When As2BaCoFe in I-4m2 is calculated with DFT-r2SCAN, the volume dependence of the magnetic moment, ∂ln m/∂ln V is 0.78 and the bulk modulus B is 60.8 GPa.
We ran DFT-r2SCAN on GdMg2Cu9 in P63/mmc and found that its volume dependence of the magnetic moment, ∂ln m/∂ln V is 0.03 and its bulk modulus B is 111 GPa.
When Ti3Au2 in I4/mmm is calculated with DFT-r2SCAN, the volume dependence of the magnetic moment, ∂ln m/∂ln V is 1.01 and the bulk modulus B is 139 GPa.
We ran DFT-r2SCAN on ILa5Sn3 in P63/mcm and found that its volume dependence of the magnetic moment, ∂ln m/∂ln V is 0.27 and its bulk modulus B is 50.8 GPa.
We ran DFT-r2SCAN on Ti2Zn3Zr in P4/mmm and found that its volume dependence of the magnetic moment, ∂ln m/∂ln V is 14.7 and its bulk modulus B is 112 GPa.
When Ba4Sr in I4/m is calculated with DFT-r2SCAN, the volume dependence of the magnetic moment, ∂ln m/∂ln V is -0.16 and the bulk modulus B is 8.9 GPa.
When Co2FeSi in P4/mmm is calculated with DFT-r2SCAN, the volume dependence of the magnetic moment, ∂ln m/∂ln V is 0.65 and the bulk modulus B is 209 GPa.
When LaMg2Y3 in P4/mmm is calculated with DFT-r2SCAN, the volume dependence of the magnetic moment, ∂ln m/∂ln V is 2.58 and the bulk modulus B is 36.5 GPa.
We ran DFT-r2SCAN on CrS2Sn in R-3m and found that its volume dependence of the magnetic moment, ∂ln m/∂ln V is 0.39 and its bulk modulus B is 65.5 GPa.
When GeIrMn in P-62m is calculated with DFT-r2SCAN, the volume dependence of the magnetic moment, ∂ln m/∂ln V is 0.58 and the bulk modulus B is 157 GPa.
We ran DFT-r2SCAN on AlFeTa4 in P4/mcc and found that its volume dependence of the magnetic moment, ∂ln m/∂ln V is 2.26 and its bulk modulus B is 193 GPa.
We ran DFT-r2SCAN on VCr2Ru5 in Fmm2 and found that its volume dependence of the magnetic moment, ∂ln m/∂ln V is 1.88 and its bulk modulus B is 251 GPa.
We ran DFT-r2SCAN on Mg2O8Rh3 in C2/m and found that its volume dependence of the magnetic moment, ∂ln m/∂ln V is 0.42 and its bulk modulus B is 130 GPa.
We ran DFT-r2SCAN on FeGe2La in P-1 and found that its volume dependence of the magnetic moment, ∂ln m/∂ln V is 1.00 and its bulk modulus B is 84.5 GPa.
When WMo2Fe in Cmmm is calculated with DFT-r2SCAN, the volume dependence of the magnetic moment, ∂ln m/∂ln V is 1.06 and the bulk modulus B is 246 GPa.
When Nd2Tl in P63/mmc is calculated with DFT-r2SCAN (remark: 4f moments left out), the volume dependence of the magnetic moment, ∂ln m/∂ln V is 0.22 and the bulk modulus B is 49.4 GPa.